Calculated properties

| formula | symmetry | system | method | theoretical E_g [eV] |
|---|---|---|---|---|
| HgZn4Te5 | Imm2 | - | GW (G₀W₀@r2SCAN) | 1.8 |
| CsK₂AsO₄ | No. 121 | P = 2.5 GPa | HISS+SOC | 6.5 |